Within DFT (LDA), wurtzite GaN alloyed with Ca and Si at 8.33% and 8.33% of the cation sites, respectively ((0001) film, biaxial strain ε = 0%, one quasi-random cation arrangement in a Ga₄₀Ca₄Si₄N₄₈ cell) (remark: not checked against measurements) is found to have an a of 3.176 angstrom and a c-axis lattice parameter of 5.173 angstrom.
the gas-phase dissociative ionization e⁻ + AlMe2(hmds) → AlMe2⁺ + hmds + 2 e⁻ (hmds: bis(trimethylsilyl)amido) was studied in ωB97M-V//ωB97X-D3(BJ) (remark: not checked against measurements), where its minimum energy thermochemically required for the reaction at 0 K equals 10.97 eV.
C on Mg's site in Mg3CdTe4 (P-43m) (an ordered alloy) was studied in DFT-HSE06 (remark: spin-orbit coupling matters here, and is left out; the host's gap may be too narrow), where its double donor level (2+/+) above Ev equals 0.70 eV, its double donor level (2+/+) below Ec equals 2.05 eV, its donor level (+/0) above Ev equals 1.08 eV, its donor level (+/0) below Ec equals 1.67 eV, its acceptor level (0/-) above Ev equals 2.09 eV and its acceptor level (0/-) below Ec equals 0.66 eV.
A copper–boron defect pair (CuGa–BGa) in zinc-blende GaAs (charge -2, Cs symmetry, local vibrational mode: the highest of 3) was studied in PBEsol at r2SCAN's lattice, where its harmonic wavenumber for a supercell of 64 lattice sites with single-k-point sampling equals 531 cm^-1.
Within PBEsol on rescaled r2SCAN geometries, phosphorus trapped by the tungsten vacancy in WSi₂ (I4/mmm) (remark: not checked against measurements) is found to have a base-10 logarithm of the number of vacancies per host atom needed to bind half of the phosphorus atoms at 100 °C of -64.4, a base-10 logarithm of the number of vacancies per host atom needed to bind half of the phosphorus atoms at 400 °C of -36.1 and a base-10 logarithm of the number of vacancies per host atom needed to bind half of the phosphorus atoms at 800 °C of -23.0.
Within DFT-HSE06, a tin–beryllium defect pair (SnC–BeC) in C (Fd3̄m) (charge -1, spin 1/2, about C3v symmetry, nucleus: Be with 6 C at 1.62 to 2.06 Å and 1 Sn at 1.96 Å, part of the defect and with the most spin) is found to have an isotropic hyperfine coupling constant for ⁹Be of -38.5 MHz, a ⁹Be anisotropic hyperfine parameter b (A∥ = a + 2b) of -4.24 MHz, a beryllium-9 nuclear quadrupole coupling constant (NQCC) of 1.70 MHz, an EFG asymmetry parameter η of 0.00, a net unpaired spin inside the atomic Voronoi polyhedron of 0.219 electrons and a spin-up minus spin-down s occupation in the atom's PAW sphere of 0.027 electrons.
An O atom (bonded to 2 In and 2 Zn; 3.31 Å from the defect) at an O vacancy (charge +2; the missing O was bonded to 1 Ga and 3 Zn; nearest metals Zn at 1.7 Å, Zn at 2.4 Å, Ga at 2.4 Å, Zn at 3.0 Å and Ga at 3.3 Å) in amorphous In-Ga-Zn-O (In:Ga:Zn = 1:1:2) was studied in DFT-r2SCAN (remark: not checked against measurements; a learned potential made the glass; includes a lasting rearrangement of the glass; without the cell's charged background, about 0.2 eV higher per unit of positive charge; with the core hole its sign may differ), where its initial-state O 1s core-level binding energy shift relative to the O average in the defect-free film equals -0.20 eV and its initial-state ΔBE(O 1s) vs. the same atom without the defect equals -0.25 eV.
Within CCSD(T)//ωB97X-D3(BJ), Rh(CH₂CHCH₂)(CO)₂ + H₂S → RhH(CH₂CHCH₂)(SH)(CO)₂ (gas phase, oxidative addition) (remark: the same calculation in ωB97M-V missed its lab check on transition metals' reaction enthalpies; a species has a lower, rearranged form; the path may end in a higher isomer of the product) is found to have a molar reaction enthalpy ΔrH at T = 298 K of 10.3 kJ mol⁻¹.
Within r2SCAN with semicore states, an O atom (bonded to 4 In at 2.04 to 2.30 Å) in amorphous indium zinc oxide with an atomic In:Zn ratio of 5:1 (pristine structure from quench run 6) (remark: such values missed their lab check; a learned potential made the glass) is found to have a ¹⁷O quadrupolar coupling constant C_Q of 2.64 MHz.
Within RPBE//rev-vdW-DF2, the dissociation of adsorbed MoCl₄ into adsorbed MoCl₃ and Cl on CO-precovered Mo(110) (10.7 CO per nm²) (A = 1.12 nm²) (remark: the saddle has no imaginary mode on a rigid slab) is found to have a transition-state energy relative to the gas-phase reactant of 3.08 eV.
A vacancy–indium defect pair (VGa–InGa) in β-Ga₂O₃ (charge -1, spin 1, on the Ga site with 4 O at a mean 1.84 Å and the Ga site with 6 O at a mean 2.00 Å, about Cs symmetry, nucleus: In with 6 O at 2.08 to 2.23 Å, part of the defect, 3.51 Å from the atom with the most spin) was studied in DFT-HSE06 (remark: the isotropic part lacks core polarization), where its smallest-magnitude principal component of the indium-115 hyperfine interaction equals 0.12 MHz, its principal ¹¹⁵In hyperfine coupling constant of intermediate magnitude equals -0.33 MHz and its largest-magnitude principal value of the ¹¹⁵In hyperfine tensor equals -0.42 MHz.
A gold dopant on a silicon site (AuSi) in 4H-SiC (P6₃mc) (4H polytype, charge -1, spin 1, on the hexagonal site of Si, about Cs symmetry, nucleus: C with 3 Si at 1.82 to 1.85 Å and 1 Au at 2.13 Å, 2.13 Å from the atom with the most spin) was studied in r2SCAN on HSE06 geometries (remark: the ground state is unsure; in a test radical the isotropic part was over 25% off the all-electron value), where its isotropic ¹³C hyperfine coupling constant equals 25.9 MHz and its dipolar ¹³C hyperfine coupling constant T (A∥ = a_iso + 2T) equals 13.7 MHz.
A C atom (bonded to O and Cr, and to O of the surface) of intact adsorbed Cr(CO)6 on OH-terminated m-HfO₂(1̄11) (terminal OH: 2.3 nm⁻², bridging OH: 2.3 nm⁻²) (adsorbate coverage of 0.76 per nm²) was studied in r2SCAN ΔSCF on r2SCAN+rVV10 geometries (remark: not checked against measurements; a bond of the surface opens; less sure, as electrons probably drifted into a level that the hole pulls down), where its change in carbon 1s binding energy from that of carbon bonded to oxygen and chromium in Cr(CO)₆ vapor equals -1.22 eV and its screening part of the C 1s BE shift vs. the C with O and Cr neighbors in gaseous Cr(CO)₆ equals -1.45 eV.
the third transition state in the aqueous cleavage of the Hf-O bond of Hf(OSiH3)2(OH)-OSiH3 (a cluster model of a silicate of Hf) by HCl (3 further explicit waters, etchant at 1 mol/L, its parts already together, a path on which the metal first binds the new group; at this point: Hf-O breaks) was studied in B3LYP-D4/C-PCM, where its r(Hf–O_leaving) equals 2.757 angstrom and its unsigned wavenumber of the imaginary mode equals 101 cm^-1.
Within transition-state theory on rev-vdW-DF2//r2SCAN+rVV10, the reaction O-Sn(iPr)(NMe2)2* + H2O → O-Sn(iPr)(NMe2)(OH)* + HNMe2 (co-reactant's ligand exchange; following O-H* + Sn(iPr)(NMe2)3 → O-Sn(iPr)(NMe2)2* + HNMe2; the grafted Sn is bonded to one O and one OH of the surface) on wurtzite ZnO(0001) with a bridging hydroxyl coverage of 5.6 OH/nm² (surface supercell of 1.08 nm²) (remark: r2SCAN+rVV10 missed its lab check on barriers; a higher saddle may lie on the way; a lower path may exist; the barrier may be largely the molecule's release from another site; the polar slab has an unscreened field) is found to have a log10 of the rate constant in s⁻¹ from the adsorbed state at 400 °C of 6.6.
A Mo atom (in ClMoO2; bonded to 2 O and Cl, and to O of the surface) of reacted MoO2Cl2 (split into ClMoO2 (on O and Y) and Cl (on Y)) on Y₂O₃(111) (bixbyite, fluorinated, bridging F at 3.1 nm⁻²) (adsorbate coverage of 0.52 per nm²) was studied in HSE06 ΔSCF on r2SCAN+rVV10 geometries (remark: its lab check passed, but had no case like this; its calibration, in a metal, may not carry over; other products may be lower; less sure, as electrons probably drifted into a level that the hole pulls down; functionals disagree widely; less sure for a transition metal in a compound), where its Mo 3d5/2 core-level binding energy (CLBE, from the surface's pre-adsorption vacuum level, aligned to one measured peak) equals 238.26 eV.
An O atom (of a hydroxyl; neighbours Ga at 1.89 Å (which has 4 O), Zn at 2.03 Å (4 O); H at 0.999 Å; 1.0 Å from the defect) at interstitial H (charge +1; as a hydroxyl; nearest metals Ga at 2.4 Å, Zn at 2.4 Å, Zn at 2.5 Å, Zn at 2.9 Å and Zn at 3.0 Å) in amorphous gallium zinc oxide with an atomic Ga:Zn ratio of 1:2 (smeared by 1 eV, energy axis anchored to the peak position measured for ZnO) was studied in LAK with a full core hole on r2SCAN geometries (remark: not checked against measurements; a learned potential made the glass; includes a lasting rearrangement of the glass), where its X-ray absorption cross-section σ at O K-edge peak 1 of 2 equals 1.27 Mb and its oxygen K-edge photoabsorption cross section at peak 2 of 2 equals 0.58 Mb.
RuSi (Pm3̄m) (hydrostatic tensile loading) was studied in RPBE (remark: not checked against measurements; in r2SCAN an instability sets in before the peak), where its first-peak true stress of the perfect crystal under hydrostatic tensile loading equals 36.4 GPa and its mean linear engineering strain at peak stress equals 14 %.
Within DFT-r2SCAN, a Zn atom (bonded to 5 O; 3.90 Å from the defect) at an O vacancy holding one H (charge -1; as H on metal; the missing O was bonded to 4 Zn; nearest metals Zn at 1.7 Å, Zn at 1.7 Å, Zn at 1.9 Å, Zn at 2.3 Å and Zn at 3.2 Å) in amorphous In-Zn oxide (In:Zn = 1:2) (remark: not checked against measurements; a learned potential made the glass; it may ionize in a larger cell; metals trap two of the electrons, and in HSE06 such forms are almost never as stable as charge +1; without the cell's charged background, about 0.2 eV higher per unit of positive charge; with the core hole its sign may differ) is found to have an initial-state Zn 1s core-level binding energy shift relative to the Zn average in the defect-free film of -0.36 eV and an initial-state ΔBE(Zn 1s) vs. the same atom without the defect of -0.19 eV.
gaseous Fe(CO)4(PF3) (name: tetracarbonyl(trifluorophosphine)iron) was studied in ωB97M-V//ωB97X-D3(BJ) (remark: not checked against measurements; the double hybrid and the other functionals disagree), where its first vertical ionization energy equals 8.34 eV and its adiabatic IP equals 7.39 eV.
A hydrogen–indium defect pair (Hᵢ–In_Ga) in wurtzite GaN (total magnetization (μB): 1 for q = 0, 0 for q = -1, metastable minimum for q = 0) was studied in r2SCAN + one-dimensional multiphonon theory with HSE06 coupling (remark: one charge is never the lowest (negative U); the pair isn't bound at some charges; such values missed their lab check badly, and real capture can be far faster), where its σn(T = 300 K) for direct multiphonon capture of an electron at a defect of charge 0 equals 4.7e-14 cm².
Fluorine trapped by the nickel vacancy in NiSi₂ (Fm3̄m) (2 Si adjacent to F, one Si relocated from its regular position to one of the Ni sites, including the cost of creating the vacancy, reference states: gaseous F₂ for F, pure Ni for the removed atom) was studied in DFT-r2SCAN (remark: not checked against measurements), where its solution energy without ZPE correction equals 1.28 eV and its heat of solution with zero-point correction equals 1.30 eV.
the reaction MoCl4* → MoCl3* + Cl* on Si-terminated Mo3Si(110) precovered with 7.4 CH3 per nm² (1.35 nm² cell) was studied in harmonic transition-state theory on RPBE//rev-vdW-DF2 (remark: the layer has a lower arrangement that the search missed; the layer rearranges into a higher form than its reference, and a lower one may exist; may be too fast, as any rise to the separated fragments isn't counted; the reactant is unbound in this method, so this means little), where its log10 of the forward rate coefficient in s⁻¹ at 200 °C equals -31.7, its log10 of the forward rate coefficient in s⁻¹ at 300 °C equals -24.6 and its log10 of the forward rate coefficient in s⁻¹ at 400 °C equals -19.6.
Within DFT-r2SCAN, W migration by the vacancy mechanism in RuAl (Pm-3m) (starting from W on Ru's site and a vacancy of Ru, whose lowest pair has W moved to Al's site) (remark: not checked against measurements; the host rearranges differently round the pair and the lone vacancy) is found to have a solute–vacancy binding energy (positive = attractive) of 0.89 eV.